First-principles data

formula & symmetry & system & method & result \\
\hline
TaNb3CN & Imm2 & - & HSEsol+SOC & average DOS within approximately ±0.2 eV of the Fermi level 0.585 states/eV per atom \\
La$_2$Ge$_2$Se & R$\bar{3}$m, rhombohedral & cell parameters taken from La$_2$Ge$_2$Te & DFT (r2SCAN) & lowest zone-center optical phonon frequency (negative if imaginary) 70.24 cm-1 \\
K$_3$GeSe$_3$ & C2/m, monoclinic & - & DFT (r2SCAN) & formation energy per atom -1.17 eV atom⁻¹ \\
ordered Mg$_{0.5}$Cd$_{0.5}$S$_{0.5}$Se$_{0.5}$ & P3m1, trigonal & +2% isotropic strain within the (0001) plane & DFT (r2SCAN) & atomic volume 26.3 Å^3/atom \\